Calculated properties

compound; symmetry; system; functional; remark; result
ordered W₀.₅Mo₀.₅S₂; P6̄m2, #187; (0001)-plane biaxial strain: +1.5%; GFN1-xTB (tight binding); doubtful: it relaxed to a cell whose proportions differ from the given one's by over 8%; CBM effective mass 0.80 m₀
V₂TlO₄; Pnma, #62; -; PBE+U; -; maximum site-projected spin moment 1.890 Bohr magnetons
Sb₂WO₆; Aea2, #41; (001)-plane biaxial strain: -3%; MACE-MPA-0+D3(BJ) (machine-learned potential); doubtful: it relaxed to a cell whose proportions differ from the given one's by over 8%; "strain energy 14.74 meV atom⁻¹; average in-plane normal stress (+ tensile, − compressive) -5.807 GPa"
W2CuAl5; P4/mmm; +0.8% biaxial strain in the (110) plane; DFT-PBE; -; volume 15.0 Å³/atom